| Formula | Symmetry | System | Theory | Remark | Result |
|---|---|---|---|---|---|
| silicon carbide | F4̄3m, cubic | O substituting for C at an undissociated screw dislocation, Burgers vector 1/2⟨110⟩, line along ⟨110⟩, core structure: glide set, reconstructed with a double period, one defect per 12.3 Å of line | r2SCAN meta-GGA | this method missed its lab check in Si | segregation energy to the dislocation with EF at VBM + 0.28 eV, sign chosen so that positive means attraction 2.02 eV; segregation energy to the dislocation with EF at VBM + 1.72 eV, sign chosen so that positive means attraction 3.23 eV |
| Si | Fd-3m | Se on Si's site at the Frank partial of interstitial type, Burgers vector 1/3⟨111⟩, line along ⟨110⟩, fault plane (111), core structure: 5/7 ring, with every atom fourfold, one defect per 15.4 Å of line | r2SCAN meta-GGA | this method missed its lab check | Eb to the dislocation (Eb > 0 attractive), EF at midgap, q_core = 0, q_bulk = +1 1.32 eV; segregation energy to the dislocation for charge state +2, sign chosen so that positive means attraction 0.82 eV; segregation energy to the dislocation for charge state +1, sign chosen so that positive means attraction 1.04 eV; segregation energy to the dislocation for charge state 0, sign chosen so that positive means attraction 1.52 eV |